Simulation summary

A neutral Cd vacancy in Cd5Te4S (R3m) was studied in r2SCAN+rVV10, where its change in net magnetic moment per vacancy equals 0.00 Bohr magnetons.
A neutral missing Zn atom in ZnPt₂Nb (P4/mmm, No. 123) was studied in DFT-r2SCAN, where its change in net magnetic moment per vacancy equals 0.00 Bohr magnetons.